YZrAu4Zn2 in P4/mmm / r2SCAN meta-GGA / absorptive part of the interband relative permittivity at 3 eV: 10 / absorptive part of the interband relative permittivity at 5 eV: 8.1
SrPdGa in No. 194 / r2SCAN meta-GGA / absorptive part of the interband relative permittivity at 0.5 eV: 68 / absorptive part of the interband relative permittivity at 0.75 eV: 20 / absorptive part of the interband relative permittivity at 1 eV: 8.5 / absorptive part of the interband relative permittivity at 1.25 eV: 16 / absorptive part of the interband relative permittivity at 1.5 eV: 16 / absorptive part of the interband relative permittivity at 2 eV: 5.1
FeNi2ZnC in No. 123 / r2SCAN meta-GGA / absorptive part of the interband relative permittivity at 0.5 eV: 43 / absorptive part of the interband relative permittivity at 0.75 eV: 38 / absorptive part of the interband relative permittivity at 1 eV: 26 / absorptive part of the interband relative permittivity at 1.25 eV: 34 / absorptive part of the interband relative permittivity at 1.5 eV: 33 / absorptive part of the interband relative permittivity at 2 eV: 16
YZn11Al in C2/m / r2SCAN meta-GGA / absorptive part of the interband relative permittivity at 0.5 eV: 46 / absorptive part of the interband relative permittivity at 0.75 eV: 37 / absorptive part of the interband relative permittivity at 1 eV: 41 / absorptive part of the interband relative permittivity at 1.25 eV: 37 / absorptive part of the interband relative permittivity at 1.5 eV: 41 / absorptive part of the interband relative permittivity at 2 eV: 45
Sr2BiSb2 in Immm / r²SCAN+rVV10 / absorptive part of the interband relative permittivity at 0.5 eV: 7.2 / absorptive part of the interband relative permittivity at 0.75 eV: 5.0 / absorptive part of the interband relative permittivity at 1 eV: 7.3 / absorptive part of the interband relative permittivity at 1.25 eV: 8.7 / absorptive part of the interband relative permittivity at 1.5 eV: 11 / absorptive part of the interband relative permittivity at 2 eV: 12
La3Mg2In in P4/mmm / r2SCAN meta-GGA / absorptive part of the interband relative permittivity at 3 eV: 11 / absorptive part of the interband relative permittivity at 5 eV: 5.0
CoPdRhS4 in No. 74 / r2SCAN meta-GGA / absorptive part of the interband relative permittivity at 0.5 eV: 40 / absorptive part of the interband relative permittivity at 0.75 eV: 20 / absorptive part of the interband relative permittivity at 1 eV: 8.4 / absorptive part of the interband relative permittivity at 1.25 eV: 8.6 / absorptive part of the interband relative permittivity at 1.5 eV: 12 / absorptive part of the interband relative permittivity at 2 eV: 15
Ca2NiRuSn4 in No. 38 / r2SCAN meta-GGA / absorptive part of the interband relative permittivity at 0.5 eV: 60 / absorptive part of the interband relative permittivity at 0.75 eV: 37 / absorptive part of the interband relative permittivity at 1 eV: 23 / absorptive part of the interband relative permittivity at 1.25 eV: 24 / absorptive part of the interband relative permittivity at 1.5 eV: 19 / absorptive part of the interband relative permittivity at 2 eV: 15
Sr2Pd3Sb2As in Immm / r2SCAN meta-GGA / absorptive part of the interband relative permittivity at 0.5 eV: 31 / absorptive part of the interband relative permittivity at 0.75 eV: 21 / absorptive part of the interband relative permittivity at 1 eV: 16 / absorptive part of the interband relative permittivity at 1.25 eV: 14 / absorptive part of the interband relative permittivity at 1.5 eV: 13 / absorptive part of the interband relative permittivity at 2 eV: 11
YSc2N in No. 166 / r2SCAN meta-GGA / absorptive part of the interband relative permittivity at 0.5 eV: 55 / absorptive part of the interband relative permittivity at 0.75 eV: 36 / absorptive part of the interband relative permittivity at 1 eV: 32 / absorptive part of the interband relative permittivity at 1.25 eV: 24 / absorptive part of the interband relative permittivity at 1.5 eV: 14 / absorptive part of the interband relative permittivity at 2 eV: 9.8
SrAg3Co4O12 in Im-3 / r²SCAN+U / absorptive part of the interband relative permittivity at 3 eV: 9.7 / absorptive part of the interband relative permittivity at 5 eV: 3.4
Mg3PtAg in Cmcm / r2SCAN meta-GGA / absorptive part of the interband relative permittivity at 0.5 eV: 100 / absorptive part of the interband relative permittivity at 0.75 eV: 56 / absorptive part of the interband relative permittivity at 1 eV: 26 / absorptive part of the interband relative permittivity at 1.25 eV: 14 / absorptive part of the interband relative permittivity at 1.5 eV: 11 / absorptive part of the interband relative permittivity at 2 eV: 11
CaRh2Al3 in No. 63 / r2SCAN meta-GGA / absorptive part of the interband relative permittivity at 0.5 eV: 80 / absorptive part of the interband relative permittivity at 0.75 eV: 64 / absorptive part of the interband relative permittivity at 1 eV: 36 / absorptive part of the interband relative permittivity at 1.25 eV: 19 / absorptive part of the interband relative permittivity at 1.5 eV: 13 / absorptive part of the interband relative permittivity at 2 eV: 12
Hf3Ga in No. 63 / r2SCAN meta-GGA / absorptive part of the interband relative permittivity at 0.5 eV: 40 / absorptive part of the interband relative permittivity at 0.75 eV: 30 / absorptive part of the interband relative permittivity at 1 eV: 25 / absorptive part of the interband relative permittivity at 1.25 eV: 27 / absorptive part of the interband relative permittivity at 1.5 eV: 21 / absorptive part of the interband relative permittivity at 2 eV: 22
Sc2ZrSn in No. 123 / r2SCAN meta-GGA / absorptive part of the interband relative permittivity at 0.5 eV: 61 / absorptive part of the interband relative permittivity at 0.75 eV: 45 / absorptive part of the interband relative permittivity at 1 eV: 33 / absorptive part of the interband relative permittivity at 1.25 eV: 22 / absorptive part of the interband relative permittivity at 1.5 eV: 18 / absorptive part of the interband relative permittivity at 2 eV: 11
LaMnRu in No. 74 / r2SCAN meta-GGA / absorptive part of the interband relative permittivity at 3 eV: 19 / absorptive part of the interband relative permittivity at 5 eV: 8.9
PdCu4Ge in No. 12 / r2SCAN meta-GGA / absorptive part of the interband relative permittivity at 0.5 eV: 84 / absorptive part of the interband relative permittivity at 0.75 eV: 54 / absorptive part of the interband relative permittivity at 1 eV: 39 / absorptive part of the interband relative permittivity at 1.25 eV: 22 / absorptive part of the interband relative permittivity at 1.5 eV: 16 / absorptive part of the interband relative permittivity at 2 eV: 12
Hf2PdGa2 in No. 127 / r2SCAN meta-GGA / absorptive part of the interband relative permittivity at 3 eV: 14 / absorptive part of the interband relative permittivity at 5 eV: 8.7
ZrTiZn6 in P-6m2 / r2SCAN meta-GGA / absorptive part of the interband relative permittivity at 0.5 eV: 37 / absorptive part of the interband relative permittivity at 0.75 eV: 36 / absorptive part of the interband relative permittivity at 1 eV: 41 / absorptive part of the interband relative permittivity at 1.25 eV: 24 / absorptive part of the interband relative permittivity at 1.5 eV: 26 / absorptive part of the interband relative permittivity at 2 eV: 15
Ba6O3NF2 in No. 12 / r2SCAN meta-GGA / absorptive part of the interband relative permittivity at 0.5 eV: 1.6 / absorptive part of the interband relative permittivity at 0.75 eV: 0.49 / absorptive part of the interband relative permittivity at 1 eV: 0.23 / absorptive part of the interband relative permittivity at 1.25 eV: 0.16 / absorptive part of the interband relative permittivity at 1.5 eV: 0.21 / absorptive part of the interband relative permittivity at 2 eV: 0.84
Ba2Ag7Zn in No. 115 / r2SCAN meta-GGA / absorptive part of the interband relative permittivity at 0.5 eV: 71 / absorptive part of the interband relative permittivity at 0.75 eV: 47 / absorptive part of the interband relative permittivity at 1 eV: 32 / absorptive part of the interband relative permittivity at 1.25 eV: 23 / absorptive part of the interband relative permittivity at 1.5 eV: 21 / absorptive part of the interband relative permittivity at 2 eV: 15
Ag3GaAl4 in No. 31 / r2SCAN meta-GGA / absorptive part of the interband relative permittivity at 0.5 eV: 168 / absorptive part of the interband relative permittivity at 0.75 eV: 106 / absorptive part of the interband relative permittivity at 1 eV: 73 / absorptive part of the interband relative permittivity at 1.25 eV: 54 / absorptive part of the interband relative permittivity at 1.5 eV: 42 / absorptive part of the interband relative permittivity at 2 eV: 29
HfCoAl2 in Cmcm / r2SCAN meta-GGA / absorptive part of the interband relative permittivity at 3 eV: 11 / absorptive part of the interband relative permittivity at 5 eV: 9.8
Zr3PtN in Cmcm / r2SCAN meta-GGA / absorptive part of the interband relative permittivity at 3 eV: 9.2 / absorptive part of the interband relative permittivity at 5 eV: 11